First-principles data

[r²SCAN] Ga vacancy decorated with 2 H near the a-SiO2/a-InGaZnO4 heterointerface, 2.6 Å into the amorphous InGaZnO4 from interface 1 (remark: one site in one model; includes a wider rearrangement of the stack; not checked against measurements): defect passivation energy, H2 molecule reference, mid-gap Fermi level of amorphous InGaZnO4 (negative = energy released) = -5.02 eV